{"formula": "cubic In2O3", "case": "interstitial nitrogen atom, μ_tot(q = +2) = 1 μB, μ_tot(q = +1) = 2 μB", "xc": "HSE06", "remark": "one vibration describes it poorly; such values missed their lab check", "effective phonon energy (charge +2, along the +2/+1 configuration coordinate) [meV]": 73, "effective phonon energy (charge +1, along the +2/+1 configuration coordinate) [meV]": 56}
{"formula": "wurtzite GaN", "sg": "#186", "case": "boron–iron defect pair (B_Ga–Fe_Ga), μ_tot(q = +1) = 4 μB, μ_tot(q = 0) = 5 μB", "xc": "HSE06", "remark": "may be a broken-symmetry spin state; such values missed their lab check", "effective phonon energy (charge +1, along the +1/0 configuration coordinate) [meV]": 34, "relaxation energy (charge 0, from the geometry of charge +1) [eV]": 1.13, "Huang Rhys factor (charge 0, from the geometry of charge +1)": 18, "effective phonon energy (charge 0, along the +1/0 configuration coordinate) [meV]": 60, "emission width at 0 K (electron capture at charge +1) [eV]": 0.33}
{"formula": "InGaZnO4", "sg": "P2/m", "case": "Sn on Ga's site next to interstitial F, with its cations ordered, net spin 1 μB at charge +1 and 0 μB at charge 0", "xc": "HISS", "remark": "one vibration describes it poorly; such values missed their lab check", "effective phonon energy (charge +1, along the +1/0 configuration coordinate) [meV]": 22, "Huang Rhys factor (charge 0, from the geometry of charge +1)": 69, "effective phonon energy (charge 0, along the +1/0 configuration coordinate) [meV]": 27, "emission width at 0 K (electron capture at charge +1) [eV]": 0.57}
{"formula": "alpha-quartz SiO2", "case": "fluorine–hydrogen defect pair (F_O–H_i), μ_tot(q = +1) = 1 μB, μ_tot(q = 0) = 0 μB", "xc": "HSE06", "remark": "one charge is never the lowest (negative U); one vibration describes it poorly; such values missed their lab check", "effective phonon energy (charge +1, along the +1/0 configuration coordinate) [meV]": 46, "Huang Rhys factor (charge 0, from the geometry of charge +1)": 81, "effective phonon energy (charge 0, along the +1/0 configuration coordinate) [meV]": 47, "emission width at 0 K (electron capture at charge +1) [eV]": 0.67}